{"formula": "non-crystalline SiO2 with 4.1 surface OH groups per square nanometer", "case": "pentakis(dimethylamido)tantalum adsorbed on a full inhibitor layer of acetic acid (bound by AcOH + OH* → C2H3O2* + H2O; 3.4 per nm²), less one molecule per cell,, surface cell area 1.45 nm²", "xc": "transition-state theory on optB88-vdW//r2SCAN+rVV10", "remark": "not checked against measurements; one patch of a glass that a learned potential made; the slab has a lower form; with estimated vibrations", "activation energy of non-dissociative desorption at 250 °C (Arrhenius) [eV]": 1.02, "common logarithm of k_des in s⁻¹ for the molecularly adsorbed species leaving intact at 150 °C": 7.5, "common logarithm of k_des in s⁻¹ for the molecularly adsorbed species leaving intact at 250 °C": 9.9, "common logarithm of k_des in s⁻¹ for the molecularly adsorbed species leaving intact at 350 °C": 11.4}
{"formula": "triclinic ordered Hf0.5Zr0.5O2", "sg": "P-1, No. 2", "case": "Ge_Zr, atomically ordered alloy", "xc": "r2SCAN with HSE06 band edges", "lower end of the stable charge-state range [e]": -2}
{"formula": "Al-terminated γ-TiAl(110) surface reaction TiCl4* + Al(N(CH3)2)3* → TiCl3* + Al(N(CH3)2)3Cl*", "xc": "harmonic transition-state theory on r2SCAN+rVV10//rev-vdW-DF2", "remark": "the same calculation in rev-vdW-DF2 missed its lab check on barriers; the energy of spin polarization is rev-vdW-DF2's; the slab's lower magnetic state isn't used", "log10 of the backward rate constant in site⁻¹ s⁻¹ at 300 °C and unit coverages": 7.0}
{"formula": "(O2)_i in amorphous In–Ga–Zn–O (In:Ga:Zn = 5:1:3)", "case": "vs. gas-phase O2, Fermi level set to the CB edge, site by a void, relaxed structure for q = 0: triplet O2, zero metal coordination on each O", "xc": "DD-PBE0", "remark": "a learned potential made the glass; not checked against measurements, and a related check on crystals missed; without dispersion; one site in one model; includes a lasting rearrangement of the glass", "energy of formation for charge state -2 [eV]": -0.11}
{"formula": "BOC(CH3)(CHC(CH3)(O)) adsorbed on the Cu (111) facet", "xc": "optB88-vdW//rev-vdW-DF2", "remark": "the same calculation in rev-vdW-DF2 missed its lab check", "E_f (vs. BH3(g), H2O(g), CH4(g), H2(g)) [eV]": 3.99}
{"formula": "bare m-HfO2(001) surface", "case": "surface O atom (bonded to 2 Hf; level with the adsorbate-free surface's top heavy atom) beside intact adsorbed pyridine, at a coverage of 0.95/nm²", "xc": "r2SCAN+rVV10", "remark": "the surface is metastable, as it has a lower form; a bond of the surface opens", "shortest O–Hf bond length [Å]": 1.94, "d_max(O–Hf) [Å]": 2.01}
{"formula": "polar orthorhombic HfO2 (space group Pca2_1) with 3.12% of the cations replaced by Al and 3.12% by Ta", "case": "unstressed, one Hf30AlTaO64 SQS, +P to −P along the lowest unconstrained path located, 32 f.u. switched", "xc": "HSE06 on r2SCAN+rVV10 geometries", "theoretical VBM–CBM gap (at the transition state) [eV]": 5.61}
{"formula": "wurtzite-structure AlN alloyed with B at 8.33% cation-site occupancy, B atoms filling entire columns along c", "case": "Al44B4N48 periodic cell, no epitaxial constraint, relaxed lattice, free of domain walls", "xc": "r2SCAN+rVV10", "remark": "not checked against measurements", "piezoelectric stress coefficient e33 [C/m2]": 1.49, "piezoelectric stress coefficient e31 [C/m2]": -0.55, "piezoelectric stress coefficient e15 [C/m2]": -0.24, "piezoelectric modulus e31,f of a laterally clamped film [C/m2]": -0.98}
{"formula": "amorphous HfO2 capacitor with TaN(001) electrodes and 4.8 excess O atoms per nm²", "case": "O atom (bonded to 3 Hf at 2.09 to 2.33 Å and 1 Ta at 2.10 Å; 2.0 Å into the amorphous HfO2 from the electrode's outer plane) in a stack", "xc": "PBEsol ΔSCF on r2SCAN geometries", "remark": "atoms' shifts narrowly missed their lab check; one small model of the interface; the stack has a lower, rebuilt form; the oxide's binding energies are probably too high", "EB(O 1s) relative to EF, calibrated to one measured peak [eV]": 531.20}
{"formula": "beta-silicon nitride", "case": "N_Si, charge -2, spin 1/2, about C1 symmetry, nucleus: Si with 4 N at 1.72 to 1.77 Å, 2.8 Å from the atom with the most spin", "xc": "HSE06", "remark": "the isotropic part lacks core polarization", "Si-29 contact hyperfine constant [MHz]": -8.11, "anisotropic part b of the silicon-29 hyperfine interaction (where A∥ = a + 2b) [MHz]": -2.48}
{"formula": "6-atom Ni cluster on the hydroxylated α-Al2O3(0001) surface (bridging OH density 15.3 nm⁻²)", "case": "lowest-energy structure found, unreacted with the surface", "xc": "PBEsol", "remark": "the same calculation in r2SCAN+rVV10 missed its lab check; may include a change of the surface itself; the program warned about an electronic state; a cluster changed between flat and heaped in this method; the flat form isn't level", "E_(N−1) + E1 − EN (adsorbed clusters and isolated adatom) [eV]": 2.55}
{"formula": "decomposition of surface-bound MoO(OH)I2 to surface-bound MoO2I2 and hydrogen adatom on Mo(111)", "xc": "harmonic transition-state theory on r2SCAN+rVV10//rev-vdW-DF2", "remark": "the same calculation in rev-vdW-DF2 missed its lab check on barriers; the barrier may be far too high, as the path may not begin at the reactant's lowest pose", "log10 k_fwd (s⁻¹) at 200 °C": -7.1, "log10 k_fwd (s⁻¹) at 300 °C": -3.6, "log10 k_fwd (s⁻¹) at 400 °C": -1.2}
{"formula": "amorphous InGaZnO4", "case": "O atom (neighbours Ga at 1.86 Å (which has 4 O), Ga at 1.90 Å (4 O), Ga at 2.00 Å (5 O)), quenched sample no. 4, free of defects, convolved with a 1 eV broadening function, energies calibrated on the observed peak of ZnO", "xc": "r2SCAN with half a core hole", "remark": "not checked against measurements; a learned potential made the glass", "O K-edge XAS peak cross-section (1st of 2 peaks) [Mb]": 1.12, "O K-edge absorption cross section at the 2nd of 2 peaks [Mb]": 1.11}
{"formula": "W(NtBu)2(NMe2)2 adsorbed on Ru(0001), with a full layer of H in fcc hollows", "case": "associative (non-dissociative) adsorption at 0.63 nm⁻²", "xc": "r2SCAN+rVV10", "net Bader charge of the adsorbate [e]": 0.08, "work function change upon adsorption [eV]": -0.58}
{"formula": "silicon", "case": "In_Si-V_Si, total spin moment of 1 μB in the 0 charge state and 2 μB in the -1 charge state", "xc": "HISS", "remark": "it has rearranged away from the named sites; the spin is unsure; such values missed their lab check", "relaxation energy in charge state 0, from the equilibrium geometry of charge state -1 [eV]": 0.05, "Huang–Rhys S of the final charge state 0 after a vertical transition at the geometry of charge state -1": 5.6, "effective vibrational energy ħΩ of the charge 0 state along the 0/-1 configuration coordinate [meV]": 9, "relaxation energy in charge state -1, from the equilibrium geometry of charge state 0 [eV]": 0.05, "Huang–Rhys S of the final charge state -1 after a vertical transition at the geometry of charge state 0": 4.4, "effective vibrational energy ħΩ of the charge -1 state along the 0/-1 configuration coordinate [meV]": 11}
{"formula": "tetragonal (P42/nmc) Hf0.5Zr0.5O2 with Mg on 3.12% of the cation sites and compensating vacancies on 1.56% of the O sites", "case": "clamped to the polar phase's (001) plane at 0% biaxial strain, in its own lowest orientation, one quasi-random Zr16Hf15MgO63 cell", "xc": "PBEsol", "remark": "not checked against measurements", "shortest lattice parameter of the pseudocubic cell [Å]": 5.033, "bpc (apc ≤ bpc ≤ cpc) [Å]": 5.057, "max(apc, bpc, cpc) [Å]": 5.234}
{"formula": "an O vacancy with added F near the interface of amorphous HfO2 on amorphous InGaZn4O7", "case": "2.7 Å into the amorphous InGaZn4O7 from interface 1", "xc": "r2SCAN", "remark": "one site in one model; includes a wider rearrangement of the stack; a lower structure may be missing; not checked against measurements", "binding energy of F relative to a free F atom (positive if bound), Fermi level at the VBM of amorphous InGaZn4O7 [eV]": 3.26, "binding energy Eb referenced to an isolated F atom, positive for a bound state, for the Fermi level at the middle of the amorphous InGaZn4O7 band gap [eV]": 3.92, "F binding energy with EF at the conduction band edge of a-InGaZn4O7 (free-atom reference, positive = bound) [eV]": 4.58}
{"formula": "diamond (carbon)", "case": "S_C", "xc": "HSE06", "remark": "the host's gap may be too narrow", "transition level ε(+2/+1) measured from the VBM [eV]": 2.54, "transition level ε(+2/+1) measured down from the CBM [eV]": 2.76, "transition level ε(+1/0) measured from the VBM [eV]": 3.63, "donor ionization energy (+1/0) [eV]": 1.67, "acceptor ionization energy (0/-1) [eV]": 5.14, "transition level ε(0/-1) measured down from the CBM [eV]": 0.16}
{"formula": "the reactant complex of the gas-phase reaction Zr(N(CH3)2)4 + Si(OH)(NH2)3 → Zr(OSi(NH2)3)(N(CH3)2)3 + HN(CH3)2", "case": "singlet; second reactant: a molecular model of a silanol on nitride; surface modeled: silicon nitride", "xc": "ωB97X-D3(BJ)", "distance between the Zr and N atoms whose bond is broken in the reaction [Å]": 2.09, "Zr-N Mayer bond order (bond broken by the reaction)": 0.78, "distance between the H and O atoms whose bond is broken in the reaction [Å]": 0.99, "H-O Mayer bond order (bond broken by the reaction)": 0.88, "Zr–O distance (bond formed in the reaction) [Å]": 3.85, "Zr-O Mayer bond order (bond formed by the reaction)": 0.00}
{"formula": "decomposition of surface-bound CH2CHCHCH2O to surface-bound CH2CHCHCHO and hydrogen adatom on Ir(211)", "xc": "RPBE//rev-vdW-DF2", "activation barrier relative to the adsorbed reactant [eV]": 0.85}
{"formula": "cubic nickel monoaluminide", "sg": "Pm-3m, No. 221", "case": "ledge along [010] on the (100) surface terminated by the Al layer, vicinal (401), terrace width = 11.4 Å, step height = 1 layer, unreconstructed, minimum-energy edge termination (PBEsol, midpoint μ), CN_min = 8 (Al), Al deficit vs bulk + terraces = 0.5 atoms/period", "xc": "RPBE on rescaled PBEsol geometries", "remark": "the same calculation in r2SCAN+rVV10 missed its lab check; the unreconstructed terrace may be unstable against steps", "step energy per repeat unit at the midpoint of the pure-element chemical potential limits [meV]": -86, "step formation energy β per unit length (chemical potentials halfway between the elemental limits) [meV/Å]": -29.7, "formation energy per step period at the chemical potential of elemental nickel [meV]": -409, "formation energy per step period at the chemical potential of elemental aluminum [meV]": 236}
{"formula": "Cl adlayer on the mixed Ni/Si-terminated NiSi(111) surface", "case": "supercell area of 1.16 nm²", "xc": "r2SCAN+rVV10//rev-vdW-DF2", "remark": "not checked against measurements", "average formation energy per adsorbate at a coverage of 0.9 nm⁻², relative to gas-phase Cl2 [eV]": -2.67, "average formation energy per adsorbate at a coverage of 3.5 nm⁻², relative to gas-phase Cl2 [eV]": -2.53, "average formation energy per adsorbate at a coverage of 5.2 nm⁻², relative to gas-phase Cl2 [eV]": -2.39, "average formation energy per adsorbate at a coverage of 6.9 nm⁻², relative to gas-phase Cl2 [eV]": -2.23, "average formation energy per adsorbate at a coverage of 8.6 nm⁻², relative to gas-phase Cl2 [eV]": -2.06, "average formation energy per adsorbate at a coverage of 10.4 nm⁻², relative to gas-phase Cl2 [eV]": -1.90}
{"formula": "zinc blende Ga0.75Sc0.25N in which O replaces 12.5% of the anions and 4.17% of the cation sites are vacant for charge compensation", "case": "cell and ions relaxed to zero stress, single Ga34Sc12N42O6 SQS cell", "xc": "LDA", "remark": "not checked against measurements", "cell length a [Å]": 4.541}
{"formula": "scission of SiHF* into SiF* and H* on the (011) face of PtSi terminated by Si (axes b < a < c)", "xc": "r2SCAN+rVV10//rev-vdW-DF2", "remark": "the same calculation in rev-vdW-DF2 missed its lab check; the barrier may be too low, as DFT didn't follow the whole path", "activation barrier relative to the adsorbed reactant [eV]": 0.47}